Cu2InBTe4 in I-4 was studied in r2SCAN meta-GGA, where its ΔHf equals -0.10 eV per atom.

MoSn3S5Se3 in Cm, #8 was studied in SevenNet-0 (machine-learned potential), where its ΔHf equals -0.44 eV per atom.

Within DFT-LDA, C18H10Cl2O2Te2 in P21/c, #14 (remark: doubtful: it includes the strain energy of another functional's geometry) is found to have a ΔHf of -0.06 eV per atom.

Fe2CoPt3Ni2 in R3m, #160 was studied in PET-OMat-S (machine-learned potential), where its ΔHf equals -0.02 eV per atom.

Within PET-OMAD-S (machine-learned potential), Rb4HgP2 in R-3m, #166 is found to have a ΔHf of -0.35 eV per atom.

Sn4HgSeTe4 in I4mm, #107 was studied in HSE06 hybrid DFT, where its ΔHf equals -0.25 eV per atom.

Within HSE06 hybrid DFT, Ta6MoW4Cu in Imm2, #44 is found to have a ΔHf of -0.03 eV per atom.

CaCoF5 in C2/m was studied in AM05 (remark: doubtful: it includes the strain energy of another functional's geometry), where its ΔHf equals -2.67 eV per atom.

molybdenum diphosphide in Cmc21, #36 was studied in RPA@r2SCAN, where its ΔHf equals -0.55 eV per atom.

Within optB88-vdW, Ga4GeSb2Te in Fmm2, #42 (Fmm2 site ordering) (remark: doubtful: it includes the strain energy of another functional's geometry) is found to have a ΔHf of -0.15 eV per atom.

Within GGA-PBEsol, lanthanum aluminate in P3m1, #156 is found to have a ΔHf of -2.86 eV per atom. Experiment gives La2Al2O6 (R-3c) a formation enthalpy of -3588 kJ/mol, or -3.7185 eV/atom (298 K).

Ga4Al3Sb4As3 in Imm2, #44 was studied in optB88-vdW (remark: doubtful: it includes the strain energy of another functional's geometry), where its ΔHf equals -0.24 eV per atom.

Ti2Ir6B in Fm-3m, #225 was studied in PET-OMat-S (machine-learned potential), where its ΔHf equals -0.68 eV per atom.

mercuric oxide in P63mc, #186 was studied in TM (remark: doubtful: it includes the strain energy of another functional's geometry), where its ΔHf equals -0.24 eV per atom. Experiment gives HgO (Pnma) a formation enthalpy of -0.471 eV/atom (298 K).

Hf4TaC5 in I4/m, #87 was studied in r2SCAN+SOC, where its ΔHf equals -1.09 eV per atom.

Within MACE-MPA-0 (machine-learned potential), CsTmO2 in R-3m is found to have a ΔHf of -2.80 eV per atom.